First-principles data

Within r²SCAN, the Cr-Os-Hg-Zn compound CrOsHgZn (space group P4mm, no. 99) (under 8 GPa) is found to have a total magnetic moment per atom of 0.84 μB per atom.
Within LAK, fcc cobalt is found to have a total magnetic moment per atom of 1.89 μB per atom. In the lab, it shows a saturation moment per atom of 1.8 μB (fcc).
Within PBE+U, Co3TeO6 (space group P-1) is found to have a total magnetic moment per atom of 0.00 μB per atom.
Within TPSS, the Co-Fe-Pt-Ni compound CoFePt2Ni4 (space group Pmmm, no. 47) is found to have a total magnetic moment per atom of 1.06 μB per atom.